Simulation summary

LaNiIn4 (Cmcm) (crystal structure from r2SCAN, cell edges a, c, b in order of increasing length) was studied in HSE06, where its specific Sharvin conductance, (111) plane equals 0.418 ×10¹⁵ S/m².

the aqueous cleavage of the In-O bond of In(OH)2(H2O)-OGa(OH)2(H2O) (a cluster model of an oxide of In, Ga, Zn or Sn, such as IGZO or ITO) by H2O2 (keeping its O-O bond) (3 further explicit waters, etchant at 1 mol/L, a path on which the metal first binds the new group) was studied in LC-ωPBE-D3(BJ)/SMD//B3LYP-D4 (remark: this method missed its lab check; includes the metal's uptake of water; the metal may hold too few waters; forms with a further bridge, which can be much lower, were left out), where its Gibbs free energy of the product complex relative to the separated reactants at 25 °C equals -8.5 kJ/mol.

Within PBEsol, Ti substituting for Co at the coincidence interface of Si-terminated CoSi2(111) with Ta-terminated WC-type TaN(0001) (solute coverage 1 atom per 0.86 nm², 7:12 coincidence cell, 10.9° rotation, TaN strained -2.2% and -2.2%) (remark: not checked against measurements; an idealized interface, with no sites tried inside the TaN) is found to have an energy change on moving the solute from a substitutional site in bulk CoSi2 to the most stable segregation site of -0.74 eV.

The reaction Al(CH3)3* → Al vacancy + Al(CH3)3(g) at a top Al atom (originally bonded to 3 O and 3 F) on fluorinated α-Al2O3(0001) with 15.3 F/nm² (in-plane supercell area: 1.37 nm2) was studied in HSE06-D3(BJ)//r2SCAN+rVV10 (remark: not checked against measurements), where its energy change on desorption of the etch product equals 0.76 eV.

antipolar orthorhombic (Pbca) Hf0.5Zr0.5O2 with Ti on 6.25% of the cation sites (clamped to the polar phase's (111) plane at +3% biaxial strain, in its own lowest orientation, one quasi-random Hf15Zr15Ti2O64 cell) was studied in r2SCAN+rVV10, where its effective coordination number of Ti equals 5.7, its average bond length lav of Ti equals 2.039 angstrom, its effective coordination number of Hf equals 6.8, its average bond length lav of Hf equals 2.153 angstrom, its effective coordination number of Zr equals 6.7 and its average bond length lav of Zr equals 2.166 angstrom.

Within HSE06 on r2SCAN+rVV10 geometries, polar orthorhombic (Pca21) HfO2 ((001) film at -2% biaxial strain, uniform polarization reversal through the tetragonal structure) is found to have a computed electronic band gap (at the transition state) of 6.35 eV.

Within r2SCAN-D4/SMD//B3LYP-D4 with no outer waters, the reaction [Ag(H2O)5]⁺ + C2O4²⁻ ⇌ [Ag(C2O4)(H2O)2]⁻ + 3 H2O in aqueous solution (ligand, in any protonation state: oxalate) (remark: the same calculation in ωB97M-V/SMD missed its lab check; the method's mean absolute error on like measurements is 8.8 log units; a structure keeps a stray imaginary mode) is found to have a decadic logarithm of the complexation constant at 25 °C of 7.5.

IrO(CH2CHCHCH2)(ads) → Ir(CH2CHCHCH2)(ads) + O(ads) on the Ir(111) surface was studied in harmonic transition-state theory on r2SCAN+rVV10//rev-vdW-DF2 (remark: the same calculation in rev-vdW-DF2 missed its lab check on barriers), where its base-10 logarithm of the forward reaction rate constant in s⁻¹ at 200 °C equals 7.3, its base-10 logarithm of the forward reaction rate constant in s⁻¹ at 300 °C equals 8.3, its base-10 logarithm of the forward reaction rate constant in s⁻¹ at 400 °C equals 9.0 and its common logarithm of the rate constant of the back reaction in s⁻¹ per site, at 300 °C and unit coverages equals 8.2.